Compound & Space group & Functional & Shear modulus G [GPa] & Young's modulus of elasticity [GPa] \\
\hline
Cs$_{2}$RbAl$_{2}$AsSe$_{3}$ & Pmn2$_{1}$, no. 31 & r²SCAN+rVV10 & 13 & 32 \\
Sc$_{3}$V$_{11}$C$_{12}$ & C2/m, no. 12 & r2SCAN meta-GGA & 167 & 405 \\
Ga17O21N3 & Cm & r²SCAN+rVV10 & 92 & 241 \\
ZnBeScAlO5 & Pbam & r2SCAN meta-GGA & 69 & 185 \\